- polar orthorhombic (Pca21) HfO2 with Ba on 3.12% of the cation sites and compensating vacancies on 1.56% of the O sites, (111) film at +2% biaxial strain, one quasi-random Hf31BaO63 cell, lowest unconstrained path found for polarization reversal in 32 formula units: PBEsol (remark: not checked against measurements) polarization switching barrier 27.6 meV per formula unit